DFT results

ZrO2/SiO2 on Si(001), O atom (bonded to 3 Zr at 2.08 to 2.17 Å; 4.4 Å into the amorphous ZrO2 from the SiO2/ZrO2 interface nearest the channel's upper face) in a stack by r²SCAN ΔSCF on HSE06 geometries (remark: atoms' shifts narrowly missed their lab check; one small model of the interface; a final state kept from drawing electrons into an empty level; includes this model's interface dipole) → O 1s CLS (ref. mean BE inside a-SiO2 on the upper channel surface) -1.86 eV
free-standing (112) slab of tetragonal (P42/nmc) HfO2 with 8 cation layers, 3 adsorbed NH3 per face per 36 Å² surface unit cell, indices based on a 3.6 × 3.6 × 5.2 Å unit cell by PBEsol on r²SCAN+rVV10 geometries (remark: not checked against measurements; the film left that phase as it relaxed, and what it became depends on the search) → surface excess energy per unit area relative to the parent crystal and gaseous NH3 at 0 K, averaged over both sides -0.045 J/m2, energy above the monoclinic bulk (space group P21/c), with NH3 referenced to the free molecule at 0 K 122.0 meV per cation, E_ads per NH3 on the clean slab (negative if exothermic) -1.323 eV
indium arsenide InAs (P63mc, No. 186), IDB* inversion domain boundary on (10-10) by r2SCAN meta-GGA → dilatation normal to the fault plane 0.094 Å
wurtzite AlN with Ca on 8.33% of the cation sites and Si on 8.33% of the cation sites, stress-free, one quasi-random Al40Ca4Si4N48 cell by r2SCAN meta-GGA → static dielectric tensor component ε11 = ε22 at constant strain (3 ∥ c) 8.41, low-frequency dielectric constant for E ∥ c, clamped cell 9.96
AlH(a) → Al(a) + H(a) dissociation step on the Rh(111) facet by harmonic transition-state theory on optB88-vdW//rev-vdW-DF2 (remark: the same calculation in rev-vdW-DF2 missed its lab check on barriers; an earlier saddle may be higher) → log10 of the forward rate constant in s⁻¹ at 200 °C 11.5, log10 of the forward rate constant in s⁻¹ at 300 °C 11.8, log10 of the forward rate constant in s⁻¹ at 400 °C 12.0, lg(k_rev/s⁻¹) at 300 °C, site-normalised, unit coverages 11.3
Ru(dmbd)(CO)2 adsorbed on Al-terminated RuAl(100), dmbd: 2,3-dimethylbutadiene by rev-vdW-DF2 (remark: this method missed its lab check) → formation energy ΔEf with respect to solid ruthenium and gaseous CH4, H2O and H2 6.96 eV
Al/Rh-terminated RhAl(110) with adsorbed CH3Cl by r²SCAN+rVV10//rev-vdW-DF2 (remark: the same calculation in rev-vdW-DF2 missed its lab check) → adsorption energy E_ads (negative = bound) -0.60 eV, E_f [CH4(g)/HCl(g)/H2(g) reference] 0.34 eV
pair of neutral In and Re atoms in vacuum, different orbitals for different spins, lowest state found by scalar-relativistic Hartree-Fock (remark: unlike r2SCAN's) → net unpaired electron count at an internuclear distance of 0.7 Å 2, net unpaired electron count at an internuclear distance of 0.8 Å 2, net unpaired electron count at an internuclear distance of 1.3 Å 2, net unpaired electron count at an internuclear distance of 1.5 Å 4, net unpaired electron count at an internuclear distance of 1.6 Å 4
niobium silicide NbSi2 (P6222, No. 180), Si lattice sites left vacant at random, 18% of Si sites, equivalent to 12.2 per 100 total lattice sites by GGA-PBEsol (remark: many defects may have changed form on relaxing; not fully relaxed) → density of states at the Fermi level 0.48 states/(eV atom)
In-Ga-Zn oxide (amorphous, 2:2:1 metal atomic ratio), O atom (bonded to 2 In and 1 Ga at 1.81 to 2.13 Å) (the higher in coupling of 2 such), quenched sample no. 3, free of defects by LAK on r²SCAN geometries (remark: such values missed their lab check; a learned potential made the glass) → ¹⁷O quadrupolar coupling constant C_Q 5.40 MHz
wurtzite GaN (P63mc), interstitial Ru, in its lowest form at each charge by r2SCAN meta-GGA (remark: not checked against measurements) → lowest principal elastic dipole moment at charge +2 and EF = Ev (positive sign: defect expands the lattice) 8.6 eV, median eigenvalue of Pij for q = +2 and EF = Ev (positive = lattice expansion) 22.1 eV, highest principal component of the elastic dipole tensor, P_max (charge state +2, Fermi level at the valence band maximum, positive for expansion of the host) 22.1 eV
Si (Fd-3m) substitutionally doped with 1.5×10²¹ cm⁻³ N (3.12 at.%), periodic doping, neutral charge state, lattice vectors held at pristine r2SCAN values, 3m symmetry at the dopant, SOC off by r2SCAN meta-GGA (remark: not checked against measurements; another form is close in energy, and other methods may prefer it; one dopant per cell can't show mixed charge states) → number of free charge carriers in the host bands per impurity atom 0.00
OCH3⁻ + CF3 fragmentation channel in DEA to gaseous CF3OCH3, parent molecule: methyl trifluoromethyl ether by ωB97M-V//ωB97X-D3(BJ) (remark: not checked against measurements) → reaction threshold energy from thermochemistry at 0 K 3.00 eV
the gas-phase dissociative electron attachment e⁻ + AsHMe → AsMe + H⁻ by ωB97M-V//ωB97X-D3(BJ) (remark: not checked against measurements) → reaction threshold energy from thermochemistry at 0 K 2.13 eV
w-AlN:Y with Y at 8.33% of cation sites, (0001) layer biaxially strained by 0%, one Al44Y4N48 quasirandom cell, no configurational averaging by r2SCAN meta-GGA (remark: not checked against measurements) → lattice parameter a 3.170 Å, cell parameter c 5.028 Å
N2 adsorbate on TaSi2(10-12), Si-terminated by detailed balance with unit sticking on rev-vdW-DF2 (remark: this method missed its lab check on binding energies) → log₁₀ of the desorption rate coefficient in s⁻¹ at 200 °C 11.8, log₁₀ of the desorption rate coefficient in s⁻¹ at 300 °C 12.4, log₁₀ of the desorption rate coefficient in s⁻¹ at 400 °C 12.8